Calculated properties

| Compound | Space group | Theory | Result |
|---|---|---|---|
| tetragonal Ir₂WAl | P4/mmm, tetragonal | r2SCAN | electronic density of states N(E_F) with SO coupling 0.21 per eV per atom; E_coh (SOC) 6.63 eV atom⁻¹ |
| tetragonal Ni₁₅CuZn₄ | P4/mmm, tetragonal | r2SCAN | magnetization M 0.37 μB per atom |
| KNdGeS4 | P21 | r2SCAN+rVV10 | electron effective mass along the b axis 0.60 m0; effective mass of electrons at an angle of 2° to the crystallographic a axis 1.4 m0; electron effective mass at 2° from the normal to the ab plane 16 m0 |
| rhombohedral LuZn₃GaO₆ | R3m, rhombohedral | r2SCAN shifted to the HSE06 gap | long-wavelength refractive index 1.91; high-frequency dielectric constant 3.64; refractive index at 589 nm 1.95; double refraction at long wavelengths 0.013; birefringence at 589 nm 0.015; Abbe coefficient 25 |
| tetragonal Mn₃Pt₄Ga | I4/mmm, tetragonal | r2SCAN + spin-orbit coupling | magneto-crystalline anisotropy energy density K_MCA 4.17 MJ/m³; magnetocrystalline anisotropy (MCA) 1.0 meV per magnetic atom |
| cubic BeCr₂S₄ | Fd3̄m, cubic | r2SCAN | density-of-states mass of conduction electrons 0.98 m0; N_C (300 K) 2.4e+19 cm^-3; CB1–CB2 separation within the CBM spin channel 0.05 eV; hole mass 4.1 m0; valence-band density-of-states effective mass 9.4 m0; valence-band effective DOS at room temperature 7.3e+20 cm^-3 |
| tetragonal GaZrMoO₆ | P4₂nm, tetragonal | r2SCAN+U | density-of-states mass of conduction electrons 13 m0; N_C (300 K) 1.2e+21 cm^-3; CB1–CB2 separation within the CBM spin channel 0.05 eV; hole mass 6.7 m0; valence-band density-of-states effective mass 9.4 m0; valence-band effective DOS at room temperature 7.2e+20 cm^-3 |
| triclinic CaGa₂(SeO₃)₄ | P1̄, triclinic | r2SCAN shifted to the HSE06 gap | direct absorption onset at α = 1 μm⁻¹ 5.72 eV; theoretical optical absorption onset relative to E_g 0.03 eV; direct absorption onset at α = 10 μm⁻¹ 5.88 eV; optical absorption coefficient for vertical transitions at a wavelength of 589 nm 0.00 per μm; ideal solar conversion efficiency of a 0.5 micron thick PV cell without phonon-assisted absorption 0.0 % |
| VSi | P213 | r2SCAN | d_NN(V–Si) 2.38 Å |
| orthorhombic NaTiO(PO₄) | Pna2₁, orthorhombic | r2SCAN + spin-orbit coupling | r2SCAN E_g w/ SOC 3.72 eV |
| C6H5CuN4O2S | P21/c | HSE06 | theoretical minimum direct band gap 2.28 eV; theoretical band gap with SOC 2.12 eV |
| CaY5S6 | C2/m | r2SCAN | 450 nm reflectance 20 %; 550 nm reflectance 73 %; 633 nm reflectance 85 %; 650 nm reflectance 86 % |